Calculated properties

## Co$_4$ZrGe$_6$ (#121)
r2SCAN+rVV10 results
formation energy: -0.2 eV/atom

## Ca2AuGa (Amm2), (010) surface, 8.2 Å film
HISS results
calculated band gap: 0.0 eV

## Sc$_8$As$_4$S$_3$ (#12), scandium-site titanium (Ti$_\text{Sc}$) (next to 2 As and 3 S), 1 in 16
vdW-DF2 results
density of states within about 0.4 eV of the Fermi level: 0.492 states/eV per atom

## (101)-oriented La$_2$MgP$_2$ surface (#127), 10.6 Å film
HSE12s results
remark: doubtful: it includes the strain energy of another functional's geometry
surface energy: 1.5 J/m2